DFT results

We ran r2SCAN on Ca2Zr2Co3Si3 [P4/nmm] and found that its enthalpy of formation is -0.60 eV atom⁻¹.
We ran r²SCAN+D4 on Bi11Sb [Cm] and found that its enthalpy of formation is 0.00 eV atom⁻¹.
We ran r²SCAN+rVV10 on NbCl2F2 [Immm] and found that its enthalpy of formation is -2.47 eV atom⁻¹.
When Ti3B5C [P-62m] is calculated with r2SCAN, the enthalpy of formation is -0.93 eV atom⁻¹.
We ran r2SCAN on CaSnF6 [R-3] and found that its enthalpy of formation is -3.32 eV atom⁻¹.
When sodium orthovanadate [Pmn2_1] (treated as non-magnetic) is calculated with r²SCAN+U, the enthalpy of formation is -2.29 eV atom⁻¹. In the lab, Na3VO4 (phase not stated) shows a formation enthalpy of -420 kcal/mol (298 K).
When Sc2MnFe3 [P6_3/mmc] is calculated with r2SCAN, the enthalpy of formation is -0.09 eV atom⁻¹.
We ran r2SCAN on TlLuF6 [R-3] and found that its enthalpy of formation is -3.13 eV atom⁻¹.
When TlNbWO6 [Ima2] is calculated with HSE06, the enthalpy of formation is -2.20 eV atom⁻¹.
We ran r2SCAN on TiTaGaC [P63mc] and found that its enthalpy of formation is -0.68 eV atom⁻¹.
We ran r2SCAN on SrEuCo4As4 [Cmmm] and found that its enthalpy of formation is -0.63 eV atom⁻¹.
When Au3P3H4 [C2/c] is calculated with r2SCAN, the enthalpy of formation is -0.06 eV atom⁻¹.
When Ra2VWO6 [Fm-3m] is calculated with r²SCAN+U, the enthalpy of formation is -2.75 eV atom⁻¹.
When (P4H4)(NH3)4 [I-4] is calculated with r²SCAN+D4, the enthalpy of formation is -0.20 eV atom⁻¹.
We ran HSE06 on CsYO2 [P6_3/mmc] and found that its enthalpy of formation is -2.70 eV atom⁻¹.
We ran r²SCAN+rVV10 on Ac2Te2ClF [P4/nmm] and found that its enthalpy of formation is -2.78 eV atom⁻¹.